{"formula": "ZnSr₄", "sg": "Pm3̄m", "case": "keeping the Sr₄Ag lattice", "xc": "DFT (r2SCAN)", "remark": "doubtful", "electronic density of states near the Fermi level (within about 0.2 eV) [states/eV per atom]": 1.570}
{"formula": "CoNi₂Cs₂S₄", "sg": "Fmmm", "xc": "r2SCAN0", "total magnetic moment per atom [μB per atom]": 0.11}